Q: What does r2SCAN+rVV10 with HSE06 band edges give for P at the Si position in AgGaSiSe4 (I-4, #82) (under the most favorable growth conditions for the defect)?
A: The defect formation energy ΔHD,q (q = +1, EF = EV) is -0.47 eV, the defect formation energy ΔHD,q (q = 0, EF = EV) is 1.11 eV and the defect formation energy ΔHD,q (q = -1, EF = EV) is 2.90 eV.